Calculations on the (100) surface of Co2Ni8Zn in C2/m (6.1 Å film) with HISS (remark: doubtful: the cells may be in different spin or electronic states, so their differences needn't come from the stated change) yield a workfunction of 4.00 eV.
With WC, we obtain for the (001) surface of Pt2Ni5Ga2 in C2/m (11.0 Å film) a DOS within ~0.2 eV of EF of 1.443 states/eV per atom.
With MACE-MPA-0 (machine-learned potential), we obtain for a substitutional chlorine impurity at the sulfur site (next to 3 Cr and 1 In) in breathing pyrochlore CuInCr4S8 (1 out of 16) an energy of substitution of 0.08 eV.
Calculations on the (10-10) face of Au1 Ga3 Ge2 La3 in P-62m (t_film = 6.3 Å) with HSE06 hybrid DFT (remark: doubtful: it includes the strain energy of another functional's geometry) yield a γ_surf of 0.83 J/m2.
With DFT (PBEsol), we obtain for a neutral P interstitial in Ni12P5 in P-1 (34-atom cell, P-rich) a defect formation enthalpy ΔHf of 2.07 eV.
With HSE06 hybrid DFT, we obtain for the (1 1 0) face of Cu1 Gd3 O6 in P-1 (t_film = 11.8 Å) (remark: doubtful: the cells may differ in a second way, such as a distortion that only some of them made, so their differences needn't come from the stated change) a CBM depth below vacuum of 4.50 eV.
With MS-PBEl, we obtain for BaRh2In in R-3m a DOS within ~0.2 eV of EF of 0.757 states/eV per atom and a Fermi-surface average of vF of 3.617 10⁵ m/s.
Calculations on Fe1 Ge1 Mn1 N1 V1 in Fmmm with DFT (PBEsol) (remark: doubtful) yield a volume per atom of 10.9 Å^3/atom.
Calculations on Cs1 Rb1 S4 Sc2 in Pm with WC (remark: doubtful: it includes the strain energy of another functional's geometry) yield an excess enthalpy over a mechanical mixture of R3m CsScS2 and R3m RbScS2 of 4.213 meV/atom.
With HSE06 hybrid DFT, we obtain for a substitutional germanium impurity at the boron site (site 1 of 6) in As1 B8 N3 P4 in Pmm2 (1 out of 32) an energy of substitution of 3.03 eV.
With r2SCAN+D3(BJ), we obtain for a substitutional bromine impurity at the selenium site (site 2 of 3) in Re2 S1 Se3 in P-1 (1 out of 18) a lattice constant a of 6.576 Å, a lattice parameter b of 6.606 Å, a unit-cell edge length c of 6.726 Å, an average nearest-neighbor distance at the 3-coordinate dopant site of 2.680 Å and a ΔV_atom/V_atom of 0.487 %.
With optPBE-vdW, we obtain for neutral copper at an interstitial site in Cs3 H5 Pd1 in P4/mbm (periodic cell with 36 atoms) a total magnetic moment per cell of 0.934 μ_B and a largest local magnetic moment (spin contribution) of 0.149 μ_B.
With MACE-MPA-0 (machine-learned potential), we obtain for the (0001) face of Ni2 Pd1 Sn4 in R-3m (t_film = 8.9 Å) a γ_surf of 0.73 J/m2.
Calculations on a neutral missing arsenic atom (site 2 of 4) in Al3 As4 In1 in P3m1 (periodic cell with 32 atoms) with PBEsol+D3 (remark: doubtful: the moment doesn't fit the electron count, so bands are partly filled on this k-mesh) yield a total magnetic moment per cell of 0.778 μ_B and a largest local magnetic moment (spin contribution) of 0.145 μ_B.
With DFT (PBEsol), we obtain for AlB2P2As in I-4m2 a directionally averaged hole effective mass (harmonic mean) of 0.281 m_e, a VRH shear modulus G of 88.10 GPa, a Hill Young's modulus EH of 213.6 GPa, an elastic constant C11 of 253.8 GPa and an elastic constant C12 of 31.40 GPa.
Calculations on the (0 0 1) face of Fe4 Sn6 Y1 in I-42m (t_film = 14.1 Å) with r2SCAN meta-GGA yield an average nearest-neighbor distance ⟨dNN⟩ of 2.605 Å, a z_max − z_min of the slab's atomic positions of 14.02 Å and a minimum interatomic distance of 2.379 Å.
Calculations on Cu1 Mg1 Ni1 Y1 in F-43m with OFR2 yield a DOS within ~0.2 eV of EF of 0.692 states/eV per atom and a Fermi-surface average of vF of 5.346 10⁵ m/s.
Calculations on a substitutional nitrogen impurity at the oxygen site (site 1 of 3) in Al1 Hf1 Nb1 O6 in P42nm (doped with 8.33% nitrogen) with r2SCAN+D3(BJ)-ATM yield a calculated width of the largest electronic gap close to EF of 1.599 eV and a calculated energy gap between occupied and unoccupied states of 1.599 eV.
With vdW-DF-C09, we obtain for La3 S1 Te2 in P-3m1 a DOS within ~0.4 eV of EF of 0.648 states/eV per atom.
Calculations on Li2 O3 Pt1 in C2/m with DFT (PBEsol) yield a VRH shear modulus G of 51.15 GPa, a Hill Young's modulus EH of 133.2 GPa, a Poisson's ratio from the Hill-averaged bulk and shear moduli of 0.302, a polycrystalline P-wave velocity of 4.845 km s⁻¹ and an aggregate shear-wave velocity VS of 2.579 km s⁻¹.
Calculations on Hf6Fe5Co in Immm with MACE-MPA-0 (machine-learned potential) yield a bulk modulus of 146 GPa.
Calculations on a neutral Li interstitial in In5GaN4As2 in Cm (24-atom cell) with DFT (PBEsol) (remark: doubtful: it relaxed to a cell whose proportions differ from the given one's by over 8%) yield a DOS within ~0.4 eV of EF of 0.106 states/eV per atom.
With vdW-DF2, we obtain for the (1 1 0) face of Pd3 Ti5 in P4/mmm (t_film = 10.2 Å) a workfunction of 3.75 eV.
With HSE06 hybrid DFT, we obtain for a substitutional phosphorus impurity at the oxygen site in tetragonal zircon BiVO4 (1 out of 24) a calculated width of the largest electronic gap close to EF of 1.901 eV, a calculated energy gap between occupied and unoccupied states of 1.901 eV, a total magnetic moment per cell of 1 μ_B and a largest local magnetic moment (spin contribution) of 0.451 μ_B.